Calculated properties

* hexagonal ReB₂ (space group P6₃/mmc), DFT-r2SCAN optimised crystal structure: PBEsol + Boltzmann transport with a constant relaxation time (remark: the same calculation in r2SCAN missed its lab check on Hall coefficients for a constant mean free path; the mean Hall coefficient's sign depends on the scattering that is assumed; so anisotropic that a polycrystal's value can lie far from the mean) ordinary RH (B ∥ a, B → 0, 295 K) 0.843 ×10⁻¹⁰ m³/C, ordinary Hall coefficient R0 in the low-field limit (T = 295 K, H ∥ c, negative for electrons) -2.35 ×10⁻¹⁰ m³/C, ordinary Hall coefficient R0 in the weak-field limit at 295 K, averaged over directions (negative for electron-like carriers) -0.220 ×10⁻¹⁰ m³/C
* a-HfO₂ (6.7 OH/nm²), reaction C3H7Cl2OSi* + H2O → C3H8Cl2OSi + OH* at a full inhibitor layer of trichloro(propyl)silane (bound by Si(nPr)Cl3 + H* → SiC3H7Cl2* + HCl; 2.5 per nm²), 1.19 nm² supercell: rev-vdW-DF2//r2SCAN+rVV10 (remark: r2SCAN+rVV10 missed its lab check on layers' densities and losses; one patch of a glass that a learned potential made) barrier height measured from the adsorbed state 0.93 eV, apparent activation energy relative to the separated reactants 0.29 eV, E(adsorbed products) − E(separated reactants) 0.13 eV, reaction energy to the fully separated products, referenced to the separated reactants 0.85 eV, E_des of the gaseous product 0.71 eV
* Ru (0001), bare, reaction Hf(OtBu)4 → C16H35HfO4* + H* (by C-H scission; Hf(OtBu)4 = tetrakis(tert-butoxo)hafnium) at a full inhibitor layer of 3-hexyne (bound by hexyne → C6H9* + ½ H2; 3.2 per nm²), 1.57 nm² supercell: rev-vdW-DF2//r2SCAN+rVV10 (remark: not checked against measurements; an unconfirmed saddle; the inhibitors move aside, over an unknown barrier) apparent activation energy relative to the separated reactants 1.72 eV, barrier height measured from the adsorbed state 2.57 eV, ETS(inhibited) − ETS(uninhibited), each at its best site 3.27 eV
* SiBr3I adsorbed on Si-terminated tetragonal MoSi2(112): optB88-vdW//rev-vdW-DF2 (remark: the same calculation in rev-vdW-DF2 missed its lab check; an adsorbate has partly split) binding energy to the surface (negative if bound) -1.16 eV, ΔE_form (ref. HBr(g), SiH₄(g), HI(g), H₂(g)) -4.16 eV
* low quartz (SiO₂), substitutional Sc impurity at the Si site, charge -1, atom: Si with 4 O at 1.58 to 1.64 Å, 3.2 Å from the defect: HSE06 ΔSCF on r2SCAN geometries (remark: such values missed their lab check; the frozen core may make Si's shifts 10 to 20% too large) Si 2p XPS chemical shift relative to the defect-free host -1.52 eV
* amorphous Si3N4 with 4.3 NH2 and 4.3 NH per nm², reaction N-H* + Ru(C6H6)(chd) → N-Ru(chd)(C6H6·H)* (Ru(C6H6)(chd) = (benzene)(1,3-cyclohexadiene)ruthenium), 1.16 nm² cell, gas at 10 Pa: transition-state theory on r2SCAN+rVV10 (remark: this method missed its lab check on sticking probabilities; a lower path may exist; its edge-sharing tetrahedra may be unusually reactive; one patch of a glass that a learned potential made; the slab has a lower form; with estimated vibrations) lg(A/s⁻¹) for the forward reaction of the adsorbed reactant, T = 250 °C 13.3, log10(k/s⁻¹) from the adsorbed state at 250 °C -4.2
* gaseous BF3(NHMe2), name: (dimethylamine)trifluoroboron: binary-encounter-Bethe (BEB) theory on Hartree-Fock orbitals with an ωB97M-V threshold (remark: not checked against measurements; its ionization threshold is unsure) 200 eV total electron ionisation (EI) cross-section 9.84 Å², 500 eV total electron ionisation (EI) cross-section 6.26 Å², 1000 eV total electron ionisation (EI) cross-section 3.93 Å²
* amorphous Ga-Zn oxide (Ga:Zn = 1:1), Ga atom (neighbours O at 1.82, 1.82, 1.85 and 1.90 Å; nearest metal Zn at 3.07 Å; 4.17 Å from the defect) at an O vacancy holding two H (charge +1; as H2; the missing O was bonded to 2 Ga and 2 Zn; nearest metals Ga at 1.9 Å, Zn at 2.4 Å, Zn at 3.0 Å, Zn at 3.0 Å and Ga at 3.1 Å): HSE06 on r2SCAN geometries (remark: a learned potential made the glass; this form is never the stable one in HSE06) atomic s spin population ρs in the PAW sphere 0.003 electrons, p-orbital spin population in the atom's PAW sphere 0.002 electrons, atomic d spin population ρd within the PAW radius 0.001 electrons